Computed values

Crystal & Space group & Case & Functional & Principal EFG component V$_{zz}$ at Sb [10²¹ V/m²] & Sb quadrupolar asymmetry parameter η$_Q$ & ¹²¹Sb quadrupole coupling constant [MHz] & Position of the highest-frequency Sb-121 NQR line [MHz] \\
\hline
RuRhSb2 & P21/c & element: Sb & DFT (r2SCAN) & 18.09 & 0.92 & 237.5 & 63.7 \\